DFT results

According to MACE-MPA-0 (machine-learned potential), AgLiO4S (I-4, No. 82) has an elastic constant C44 of 11.15 GPa, a Poisson's ratio (Hill average) of 0.381, a longitudinal speed of sound in a polycrystal of 4.004 km/s, a transverse speed of sound in a polycrystal of 1.759 km/s and an elastic Debye temperature of 240.6 K.
According to HISS, the (100) surface of CoPdNi2 (I-4m2) (3.6 Å film) (remark: doubtful: the cells may be in different spin or electronic states, so their differences needn't come from the stated change) has a density of states within about 0.2 eV of the Fermi level of 0.284 states/eV per atom, a spin polarisation near the Fermi level of -14.73 % and a largest spin moment on one atom of 2.022 μB.